a (11-20)-oriented cubic tin(II) telluride surface (d_slab = 8.9 Å) was studied in PBEsol, where its average nearest-neighbor distance ⟨dNN⟩ equals 2.956 Å, its z_max − z_min of the slab's atomic positions equals 6.800 Å and its shortest interatomic distance equals 2.955 Å.

a (110)-oriented Ni4Pt surface (space group No. 87) (d_slab = 4.0 Å) was studied in rMS-RPBEl (remark: doubtful: it includes the strain energy of another functional's geometry), where its surface formation energy equals 2.4 J m-2.